First-principles data

Ti₄NbW₃Cu₄ (I4mm, No. 107) by DFT-LDA (remark: doubtful: it includes the strain energy of another functional's geometry) => energy relative to the composition-weighted average of TiWCu and TiNbCu in their P4/nmm forms -1.032 meV per atom